Calculated properties

- Sc2FePdC (P4/mmm): r²SCAN log moment slope with log volume 1.23, hydrostatic bulk modulus 126 GPa
- Sr2Pd3ZnGa4 (P-4m2): r²SCAN resistivity times mean free path along worst axis 27.8 ×10⁻¹⁶ Ω m²
- La5AgSn2 (I4/mmm): r²SCAN unscreened plasma energy of free electrons 3.27 eV, least unscreened plasma energy over polarisations 2.74 eV, lowest plasmon 10.94 eV, plasmonic quality −ε1/ε2 at 633 nm 0.33, sunlight absorbed by an opaque piece 38 %, daylight through a 10 nm film 28 %
- YS2Br2 (P-1): r²SCAN+rVV10 hole density of states mass 20 m_e, effective density of valence states at 300 K 2.2e+21 per cm³, distance to the next valence band 0.42 eV
- ZnBeSe2 (Pna21): r²SCAN shifted to the HSE06 gap refractive index at 589 nm (along a) 2.50, refractive index at 589 nm (along b) 2.52, refractive index at 589 nm (along c) 2.54
- K2[B(OH)3](C2O4) (Pnma): HSE computed least direct gap 5.38 eV, computed band gap with spin-orbit coupling 5.31 eV
- Cs3LiCo2Br8 (P-3m1): HSE computed band gap 4.06 eV
- KAg2VBr6 (P1): r²SCAN+U+rVV10 shifted to the HSE06 gap refractive index at 589 nm (at 52° from c) 1.95, refractive index at 589 nm (at 26° from a) 2.08, refractive index at 589 nm (at 18° from b) 2.17
- Tl2BeBr4 (P21/m): r²SCAN+rVV10 energy of formation -1.07 eV/atom
- dicesium lithium hexacyanochromate(III) (P21/c): r²SCAN field gradient Vzz (Cs) 2.34 ×10²¹ V/m², field gradient's asymmetry (Cs) 0.76, quadrupole coupling size (Cs) 0.194 MHz, highest NQR line (Cs) 0.039 MHz, field gradient Vzz (Li) -0.017 ×10²¹ V/m², field gradient's asymmetry (Li) 0.35
- RbAg(SO4)2 (P-1): r²SCAN mean electron mass 18.00 m_e
- SrFe2(P2O7)2 (P-1): r²SCAN+U net moment 0.00 μB/atom
- sodium yttrium sulfide (R-3m): r²SCAN shifted to the HSE06 gap refractive index at 589 nm (across c) 2.33, refractive index at 589 nm (along c) 2.20
- MnPdAu2 (P4/mmm): r²SCAN permittivity at 633 nm (ε1) -7.3, permittivity at 633 nm (ε2) 21
- VPdB (Cmcm): r²SCAN quadrupole coupling size (Pd) 60.8 MHz, highest NQR line (Pd) 18.2 MHz, field gradient Vzz (B) 0.16 ×10²¹ V/m², field gradient's asymmetry (B) 0.68, quadrupole coupling size (B) 0.152 MHz, highest NQR line (B) 0.082 MHz
- Ca2IrCu3Ga4 (P-4m2): r²SCAN field gradient Vzz (Ca) 0.38 ×10²¹ V/m², field gradient's asymmetry (Ca) 0.79, quadrupole coupling size (Ca) 0.374 MHz, highest NQR line (Ca) 0.075 MHz